DFT results

crystal  symmetry  case  functional  remark  result  lab value
OsNO2F6  Cmmm  at 6 GPa  LDA  -  net magnetization 0.3 μB per atom  -
monoclinic Li2ThGeSeS3  Pm, no. 6  -  r²SCAN  -  E_form -1.4 eV per atom  -
rock-salt BaO  Fm-3m  +2.4% biaxial strain in the (001) plane  SevenNet-l3i5 (machine-learned potential)  -  average volume per atom 23 Å³/atom  -
monoclinic SrCaAl2Si2O8F2  C2, no. 5  -  PBEsol+D3  -  average volume per atom 11 Å³/atom  -
tetragonal BaAl2Se4  I422, no. 97  -  PBEsol  -  lowest zone-centre optic mode frequency (negative when imaginary) 34.23 cm⁻¹; mean electronic dielectric constant ε∞ 5.544; directionally averaged lattice thermal conductivity κL at 300 K 2.242 W m⁻¹ K⁻¹; phonon thermal conductivity perpendicular to the c-axis at 300 K 1.240 W m⁻¹ K⁻¹; κL,c(300 K) 4.246 W m⁻¹ K⁻¹; average lattice thermal conductivity of the isotopically pure crystal at 300 K 2.274 W m⁻¹ K⁻¹  -
orthorhombic BaAl2Se2Te2  Cccm, no. 66  -2% axial strain in the [100] direction  PBEsol  -  total energy per atom referenced to zero strain 2.476 meV per atom; axial stress under uniaxial loading (tensile positive) -1.260 GPa  -
tetragonal VRu2Zn  P4/mmm, no. 123  -1.5% axial strain in the [110] direction  PBEsol  -  computed band-gap energy 0.0 eV  -
orthorhombic W2Cr3Mo  Amm2, no. 38  -  r2SCAN+rVV10  -  N(E) within ~0.2 eV of EF 0.574 states/eV per atom  -
ilmenite-type magnesium titanate  -  +2% biaxial strain parallel to (11-20)  HISS  -  computed lowest direct bandgap 5.998 eV  unstrained MgTiO3 (R-3): band gap = 3.7 eV (298 K)
monoclinic Ge2Sn2S3Se  Cm, no. 8  -  PBEsol  -  D_calc 5.228 g/cm3; average nearest-neighbor distance ⟨dNN⟩ 2.676 Å; cell parameter a 13.39 Å; lattice parameter b 3.942 Å; lattice parameter c 6.810 Å; angle β between the conventional lattice vectors a and c 99.57 degrees  -
tetragonal Mg3Pt2Au  P4/mmm, no. 123  +1.5% biaxial strain parallel to (110)  PBEsol  without LO-TO splitting  highest-frequency Γ mode without LO–TO splitting 308 cm⁻¹  -
rhombohedral Hf2Si3C4Ge  R3m, no. 160  at 6 GPa  HSE06  -  average volume per atom 14 Å³/atom  -
rhombohedral Cd6ZnSe7  R3m, no. 160  -  PET-OMat-S (machine-learned potential)  -  average volume per atom 29 Å³/atom  -
rhombohedral Rb2LuGaCl6  R-3, no. 148  -  optB88-vdW  -  E_form -2.2 eV per atom  -
tetragonal VIr  I4_1/amd, no. 141  with the lattice vectors of TaIr  r2SCAN+rVV10  -  N(E) within ~0.2 eV of EF 0.989 states/eV per atom; average electron speed at the Fermi level 2.801 10⁵ m/s  -
HfVS2Se2  P2/m  -  HSE06+D3(BJ)  -  average volume per atom 20 Å³/atom  -
hexagonal Fe3GaSb2  P6/mmm, no. 191  -  PBEsol  -  N(E) within ~0.4 eV of EF 0.950 states/eV per atom; VRH shear modulus G 53.69 GPa; Young's modulus (Voigt–Reuss–Hill average) 141.6 GPa; stiffness matrix element C11 202.3 GPa; stiffness matrix element C12 127.1 GPa; stiffness matrix element C13 69.89 GPa  -
monoclinic La2Rh2Ag  P2/m, no. 10  -  HSE12s  -  average volume per atom 24 Å³/atom  -
stannite Ag2CoSnS4  -  -0.8% biaxial strain parallel to (100)  r²SCAN  -  computed band-gap energy 0.4 eV  -
33R-SiC  R3m  +3% biaxial strain in the (0001) plane, other dimensions held  DD-RSH-CAM  doubtful: the result may have an error that comes from the set-up or the analysis  computed band-gap energy 3.9 eV  unstrained SiC (33R, R3m): band gap = 3.0 eV (4.2 K)
orthorhombic InAl4NAs4  Imm2, no. 44  -  HSE06  -  E_form -0.5 eV per atom  -
half-Heusler ErPtBi  -  under biaxial strain of +2% in the (001) plane, other dimensions fixed  CHGNet 0.3.0 (machine-learned potential)  -  total energy per atom referenced to zero strain 11.53 meV per atom; mean in-plane normal stress in the tension-positive convention 3.334 GPa  -
tetragonal Ni6GeAs  P4/mmm, no. 123  -  SCAN  -  computed band-gap energy 0.0 eV  -
tetragonal Sr4CaS5  I4/mmm, no. 139  -  WC  -  average volume per atom 26 Å³/atom  -
S  P3221  +0.75% uniaxial strain along [0001]  HSE06+D3  -  lowest zone-centre optic mode frequency (negative when imaginary) 19.97 cm⁻¹  -
GaAl3As4  Cm  -  r²SCAN  -  mean distance d_avg of the 4 nearest atoms from the As site 2.458 Å  -
monoclinic Cd3InGa2P3Se3  Cm, no. 8  -  PET-OMAD-S (machine-learned potential)  -  bulk modulus B 61 GPa  -
tetragonal La2AsO2  I4/mmm, no. 139  with the lattice vectors of Y2AsO2  HSE06  -  computed band-gap energy 0.0 eV  -
monoclinic BaRaPdO3  C2/c, no. 15  -  LDA  -  N(E) within ~0.4 eV of EF 0.263 states/eV per atom  -
trigonal LaY2NC2  P-3m1, no. 164  -  HSE06  -  N(E) within ~0.2 eV of EF 0.784 states/eV per atom  -
In6P5Sb  C222  -  PET-MAD-S 1.6 (machine-learned potential)  -  VRH shear modulus G 27.92 GPa; Young's modulus (Voigt–Reuss–Hill average) 72.57 GPa; polycrystalline Poisson's ratio ν (Hill average) 0.300; empirical Vickers hardness estimate 4.215 GPa; polycrystalline longitudinal sound velocity 4.448 km/s; polycrystalline transverse sound velocity 2.379 km/s  -
trigonal Ca3Ag2Zn2P4  P-3m1, no. 164  -  r²SCAN  -  D_calc 4.404 g/cm3; average nearest-neighbor distance ⟨dNN⟩ 2.610 Å; cell parameter a 4.213 Å; lattice parameter c 14.49 Å; mean distance d_avg of the 3 nearest atoms from the Ag site 2.433 Å  -